Calculated properties

| formula | symmetry | system | theory | result |
|---|---|---|---|---|
| YTe | #194 | spin-orbit: if heavy | Eliashberg theory (on r2SCAN's linear response, with PBEsol's spin-orbit correction) | coherence length without defects in r2SCAN, with any correction for spin-orbit coupling 2904 nm; product of λ and the phonons' mean square energy in r2SCAN, with any correction for spin-orbit coupling 65 meV² |
| TiTa₇ | #166 | spin-orbit: if heavy | Eliashberg theory (on r2SCAN's linear response, with PBEsol's spin-orbit correction) | coherence length without defects in r2SCAN, with any correction for spin-orbit coupling 21 nm; spread of the superconducting gap over the Fermi surface in r2SCAN, with any correction for spin-orbit coupling 18 %; product of λ and the phonons' mean square energy in r2SCAN, with any correction for spin-orbit coupling 238 meV² |
| AgIr₃O₈ | #65 | spin-orbit: if heavy | Eliashberg theory (on r2SCAN's linear response, with PBEsol's spin-orbit correction) | coherence length without defects in r2SCAN, with any correction for spin-orbit coupling 37 nm; spread of the superconducting gap over the Fermi surface in r2SCAN, with any correction for spin-orbit coupling 64 %; product of λ and the phonons' mean square energy in r2SCAN, with any correction for spin-orbit coupling 911 meV² |
| ordered Hf₀.₅Ti₀.₅N | #123 | - | Eliashberg theory (on r2SCAN's linear response, with PBEsol's spin-orbit correction) | coherence length without defects in r2SCAN, with any correction for spin-orbit coupling 30 nm; product of λ and the phonons' mean square energy in r2SCAN, with any correction for spin-orbit coupling 1096 meV²; logarithmic mean energy of the phonons that couple 22.8 meV |
| AcPb₃ | #221 | spin-orbit: if heavy | Eliashberg theory (on r2SCAN's linear response, with PBEsol's spin-orbit correction) | coherence length without defects in r2SCAN, with any correction for spin-orbit coupling 36 nm; spread of the superconducting gap over the Fermi surface in r2SCAN, with any correction for spin-orbit coupling 17 %; product of λ and the phonons' mean square energy in r2SCAN, with any correction for spin-orbit coupling 61 meV² |
| GeSbTe3 | R3m | spin-orbit: if heavy | Eliashberg theory (on r2SCAN's linear response, with PBEsol's spin-orbit correction) | coherence length without defects in r2SCAN, with any correction for spin-orbit coupling 440 nm; product of λ and the phonons' mean square energy in r2SCAN, with any correction for spin-orbit coupling 53 meV² |
| In₂BiTe | #123 | spin-orbit: if heavy | Eliashberg theory (on r2SCAN's linear response, with PBEsol's spin-orbit correction) | coherence length without defects in r2SCAN, with any correction for spin-orbit coupling 190 nm; spread of the superconducting gap over the Fermi surface in r2SCAN, with any correction for spin-orbit coupling 30 %; product of λ and the phonons' mean square energy in r2SCAN, with any correction for spin-orbit coupling 62 meV² |
| NaSnTe₂ | #166 | spin-orbit: if heavy | Eliashberg theory (on r2SCAN's linear response, with PBEsol's spin-orbit correction) | coherence length without defects in r2SCAN, with any correction for spin-orbit coupling 261 nm; product of λ and the phonons' mean square energy in r2SCAN, with any correction for spin-orbit coupling 49 meV² |
| IrO₃ | #167 | spin-orbit: if heavy | Eliashberg theory (on r2SCAN's linear response, with PBEsol's spin-orbit correction) | coherence length without defects in r2SCAN, with any correction for spin-orbit coupling 404 nm; product of λ and the phonons' mean square energy in r2SCAN, with any correction for spin-orbit coupling 906 meV² |
| Y2Ir3Si | R-3m | spin-orbit: if heavy | Eliashberg theory (on r2SCAN's linear response, with PBEsol's spin-orbit correction) | coherence length without defects in r2SCAN, with any correction for spin-orbit coupling 87 nm; spread of the superconducting gap over the Fermi surface in r2SCAN, with any correction for spin-orbit coupling 34 %; product of λ and the phonons' mean square energy in r2SCAN, with any correction for spin-orbit coupling 197 meV²; thermodynamic critical field at 0 K 44 mT |
| Ca₅Y₂Te₇ | #139 | spin-orbit: if heavy | Eliashberg theory (on r2SCAN's linear response, with PBEsol's spin-orbit correction) | coherence length without defects in r2SCAN, with any correction for spin-orbit coupling 174 nm; spread of the superconducting gap over the Fermi surface in r2SCAN, with any correction for spin-orbit coupling 159 %; product of λ and the phonons' mean square energy in r2SCAN, with any correction for spin-orbit coupling 58 meV² |
| SrTh₃Si₈ | #191 | spin-orbit: if heavy | Eliashberg theory (on r2SCAN's linear response, with PBEsol's spin-orbit correction) | coherence length without defects in r2SCAN, with any correction for spin-orbit coupling 174 nm; spread of the superconducting gap over the Fermi surface in r2SCAN, with any correction for spin-orbit coupling 32 %; product of λ and the phonons' mean square energy in r2SCAN, with any correction for spin-orbit coupling 418 meV² |
| IrTe₂ | #205 | spin-orbit: if heavy | Eliashberg theory (on r2SCAN's linear response, with PBEsol's spin-orbit correction) | coherence length without defects in r2SCAN, with any correction for spin-orbit coupling 19 nm; spread of the superconducting gap over the Fermi surface in r2SCAN, with any correction for spin-orbit coupling 61 %; product of λ and the phonons' mean square energy in r2SCAN, with any correction for spin-orbit coupling 163 meV² |
| TaWN | P4/nmm | - | Eliashberg theory (on r2SCAN's linear response, with PBEsol's spin-orbit correction) | coherence length without defects in r2SCAN, with any correction for spin-orbit coupling 1580 nm; product of λ and the phonons' mean square energy in r2SCAN, with any correction for spin-orbit coupling 366 meV²; logarithmic mean energy of the phonons that couple in r2SCAN, with any correction for spin-orbit coupling 20.8 meV |
| Ca₂TlIn | #225 | spin-orbit: if heavy | Eliashberg theory (on r2SCAN's linear response, with PBEsol's spin-orbit correction) | coherence length without defects in r2SCAN, with any correction for spin-orbit coupling 1005 nm; product of λ and the phonons' mean square energy in r2SCAN, with any correction for spin-orbit coupling 52 meV²; thermodynamic critical field at 0 K 6 mT |
| TiNb₂W₂C₅ | #166 | spin-orbit: if heavy | Eliashberg theory (on r2SCAN's linear response, with PBEsol's spin-orbit correction) | coherence length without defects in r2SCAN, with any correction for spin-orbit coupling 40 nm; spread of the superconducting gap over the Fermi surface in r2SCAN, with any correction for spin-orbit coupling 84 %; product of λ and the phonons' mean square energy in r2SCAN, with any correction for spin-orbit coupling 1160 meV² |
| Ta₈W | #162 | spin-orbit: if heavy | Eliashberg theory (on r2SCAN's linear response, with PBEsol's spin-orbit correction) | coherence length without defects in r2SCAN, with any correction for spin-orbit coupling 53 nm; spread of the superconducting gap over the Fermi surface in r2SCAN, with any correction for spin-orbit coupling 30 %; product of λ and the phonons' mean square energy in r2SCAN, with any correction for spin-orbit coupling 179 meV² |
| Ti2V2W3Zn | P4mm | spin-orbit: if heavy | Eliashberg theory (on r2SCAN's linear response, with PBEsol's spin-orbit correction) | coherence length without defects in r2SCAN, with any correction for spin-orbit coupling 95 nm; spread of the superconducting gap over the Fermi surface in r2SCAN, with any correction for spin-orbit coupling 69 %; product of λ and the phonons' mean square energy in r2SCAN, with any correction for spin-orbit coupling 297 meV² |
| Ge2Te3 | P-3m1 | spin-orbit: if heavy | Eliashberg theory (on r2SCAN's linear response, with PBEsol's spin-orbit correction) | coherence length without defects in r2SCAN, with any correction for spin-orbit coupling 163 nm; spread of the superconducting gap over the Fermi surface in r2SCAN, with any correction for spin-orbit coupling 21 %; product of λ and the phonons' mean square energy in r2SCAN, with any correction for spin-orbit coupling 76 meV² |
| Au₂InSb | #187 | spin-orbit: if heavy | Eliashberg theory (on r2SCAN's linear response, with PBEsol's spin-orbit correction) | coherence length without defects in r2SCAN, with any correction for spin-orbit coupling 1260 nm; product of λ and the phonons' mean square energy in r2SCAN, with any correction for spin-orbit coupling 43 meV² |
| Pt₃Cu₂ZnH₂ | #123 | spin-orbit: if heavy | Eliashberg theory (on r2SCAN's linear response, with PBEsol's spin-orbit correction) | coherence length without defects in r2SCAN, with any correction for spin-orbit coupling 342 nm; spread of the superconducting gap over the Fermi surface in r2SCAN, with any correction for spin-orbit coupling 209 %; product of λ and the phonons' mean square energy in r2SCAN, with any correction for spin-orbit coupling 1536 meV² |
| Hf2TiN3 | I4/mmm | spin-orbit: if heavy | Eliashberg theory (on r2SCAN's linear response, with PBEsol's spin-orbit correction) | coherence length without defects in r2SCAN, with any correction for spin-orbit coupling 35 nm; spread of the superconducting gap over the Fermi surface in r2SCAN, with any correction for spin-orbit coupling 107 %; product of λ and the phonons' mean square energy in r2SCAN, with any correction for spin-orbit coupling 919 meV² |
| TlSn₄ | #166 | spin-orbit: if heavy | Eliashberg theory (on r2SCAN's linear response, with PBEsol's spin-orbit correction) | coherence length without defects in r2SCAN, with any correction for spin-orbit coupling 149 nm; spread of the superconducting gap over the Fermi surface in r2SCAN, with any correction for spin-orbit coupling 28 %; product of λ and the phonons' mean square energy 69 meV² |
| Ir₂B | #194 | - | Eliashberg theory (on r2SCAN's linear response, with PBEsol's spin-orbit correction) | coherence length without defects in r2SCAN, with any correction for spin-orbit coupling 120 nm; product of λ and the phonons' mean square energy in r2SCAN, with any correction for spin-orbit coupling 331 meV²; logarithmic mean energy of the phonons that couple in r2SCAN, with any correction for spin-orbit coupling 13.0 meV |